DFT results

- gaseous CoCp(OH2)⁺, quartet, cation of: aqua(cyclopentadienyl)cobalt: r2SCAN-D4//ωB97X-D3(BJ) (remark: the doublet is spin-contaminated, so the true gap may differ much) doublet-state electronic energy with respect to the quartet state 0.28 eV
- gaseous CoOCl2, name: dichlorooxocobalt: r2SCAN-D4//ωB97X-D3(BJ) (remark: the doublet is spin-contaminated, so the true gap may differ much) doublet-state electronic energy with respect to the quartet state 0.75 eV
- gaseous PtOF, name: fluorooxoplatinum: B2GP-PLYP-D3(BJ)//ωB97X-D3(BJ) (remark: the doublet is spin-contaminated, so the true gap may differ much; a ground state's spin is unsure) doublet-state electronic energy with respect to the quartet state 0.33 eV
- gaseous CoF(CO)3⁺, quartet, cation of: tricarbonylfluorocobalt: ωB97M-V//ωB97X-D3(BJ) (remark: a ground state's spin is unsure) doublet-state electronic energy with respect to the quartet state 0.28 eV
- gaseous ZrCp(NMe2)⁻, quartet, anion of: (cyclopentadienyl)(dimethylamido)zirconium: PBE0-D3(BJ)//ωB97X-D3(BJ) (remark: a ground state's spin is unsure) doublet-state electronic energy with respect to the quartet state 0.07 eV
- gaseous Re(O)H⁻, quartet, anion of: hydridooxorhenium: B2GP-PLYP-D3(BJ)//ωB97X-D3(BJ) (remark: the doublet is spin-contaminated, so the true gap may differ much) doublet-state electronic energy with respect to the quartet state 0.06 eV
- gaseous MoO⁺, quartet, cation of: molybdenum monoxide: ωB97M-V//ωB97X-D3(BJ) (remark: a ground state's spin is unsure) doublet-state electronic energy with respect to the quartet state -0.10 eV
- gaseous Fe(CO)⁻, quartet, anion of: carbonyliron: r2SCAN-D4//ωB97X-D3(BJ) (remark: the doublet is spin-contaminated, so the true gap may differ much) doublet-state electronic energy with respect to the quartet state 0.28 eV